* Ca2Au4Al3 (space group Cmce): r2SCAN average Bader charge of Ca 1.42 e, average Bader charge of Au -1.89 e, average Bader charge of Al 1.57 e
* VMoGaC (space group P-3m1): r2SCAN V 3d orbital occupancy per atom 3.9, normalized first moment of the occupied V 3d projected density of states about EF -2.63 eV, Mo 4d orbital occupancy per atom 5.2, normalized first moment of the occupied Mo 4d projected density of states about EF -3.57 eV, Ga 4s orbital occupancy per atom 1.1, normalized first moment of the occupied Ga 4s projected density of states about EF -6.84 eV